First-principles data

HSE06 with r2SCAN's spin-orbit shift gives a GaS/Bi2Te2Se van der Waals heterostructure a calculated band gap E_g of GaS of 3.30 eV.
HSE06 with r2SCAN's spin-orbit shift predicts that CaI2 on Bi2Te2Se has a calculated band gap E_g of CaI2 of 4.65 eV.
HSE06 with r2SCAN's spin-orbit shift gives MoSSe on BiTeBr a calculated band gap E_g of MoSSe of 1.94 eV.
HSE06 with r2SCAN's spin-orbit shift gives a CF/PbBi2Te4 van der Waals heterostructure a calculated band gap E_g of CF of 4.91 eV.
HSE06 with r2SCAN's spin-orbit shift predicts that a phosphorene/Bi2Te3 van der Waals heterostructure has a calculated band gap E_g of phosphorene of 1.55 eV.